DFT results

r2SCAN+U run on KCeTiO₄ (P4/nmm) finished: mean electron mass = 0.98 electron masses
r2SCAN+rVV10 run on RbAgYCl₅ (C2/c) finished: mean electron mass = 0.72 electron masses
r2SCAN+rVV10 run on Cs2ReBr4Cl2 (C2/m) finished: mean electron mass = 14.00 electron masses
r2SCAN+rVV10 run on C₁₃H₂₃N₃O₃ (P1) finished: mean electron mass = 7.80 electron masses
r2SCAN+U run on TmCrTeO₆ (P-31c) finished: mean electron mass = 0.86 electron masses
r2SCAN+rVV10 run on C₁₁H₁₃NO₂ (C2) finished: mean electron mass = 5.00 electron masses
r2SCAN meta-GGA run on Na₂Mg₂BiP (P4mm) finished: mean electron mass = 0.20 electron masses
r2SCAN+U run on CeCrTiO₆ (P4₂nm) finished: mean electron mass = 5.50 electron masses
r2SCAN+rVV10 run on Tl₃Tb₂BiSe₆ (C2/m) finished: mean electron mass = 0.26 electron masses
r2SCAN+rVV10 run on Cs₂PbI₃Cl (Immm) finished: mean electron mass = 0.21 electron masses
r2SCAN+rVV10 run on CsLiScBr5 (C2/c) finished: mean electron mass = 3.00 electron masses
r2SCAN+rVV10 run on LiInTeSe (I212121) finished: mean electron mass = 0.26 electron masses